According to PBEsol, diffusion of H along the (202̄1)[12̄10] symmetric tilt GB in hcp Ru (remark: the same calculation in r2SCAN missed its lab check) has an energy of the segregated solute minus that at its most stable site in bulk Ru of -0.26 eV.